DFT results

r2SCAN gives MgSnSe2 in P4/mmm (on the lattice of MgPbSe2) a density of states N(E) averaged over approximately EF ± 0.2 eV of 0.035 states/eV per atom.

PBEsol gives CdSn4Se5 in R-3m a mean atomic volume of 25.6 A^3/atom.

PBEsol predicts that Y6FeAs2 in P-62m has a crystal density of 5.810 g/cc, a mean nearest-neighbour distance of 2.926 angstrom, a lattice parameter a of 7.809 angstrom, a c lattice constant of 4.000 angstrom and an average distance from the As site to its 9 nearest neighbors of 3.072 angstrom.

r2SCAN predicts that PtNi3O6 in R3 (remark: not the ground state) has a net spin moment of 0.40 μB/atom.

r2SCAN gives Sr3LaTa2Fe2O12 in P1 (spins alternating (001) planes) a net spin moment of 0.00 μB/atom.

PBEsol+DMFT predicts that Sn3CoNi12 in P4/mmm has a largest lasting magnetic moment of any d shell in the paramagnetic regime of 1.481 Bohr magnetons and a largest instantaneous d-shell moment m_inst of 1.817 Bohr magnetons.

MGGAC gives ordered In0.5Al0.5Se in C2/c (remark: doubtful: the gap is so narrow that the bands may be inverted) an effective mass of electrons of 0.22 m₀.

PBEsol gives TiRhCoPb in F-43m (remark: not the ground state) a bulk modulus of 171 GPa.

r2SCAN gives TaMo6 in R-3m a mean atomic volume of 15.9 A^3/atom.

optB86b-vdW predicts that Ta3VMn4Co8 in Pm-3m (+1.5% biaxial strain in the (111) plane) has a net spin moment of 1.45 μB/atom.

PBEsol gives TaAu3 in Pmmn an E_f of -0.07 eV per atom.

OFR2 gives Cs2PbZn2S4 in C2/m a calculated Eg of 1.67 eV.